Calculated properties

When Rh3Ca2P (R-3m, rhombohedral) is calculated with DFT-r2SCAN, the volume is 17 Å³ per atom.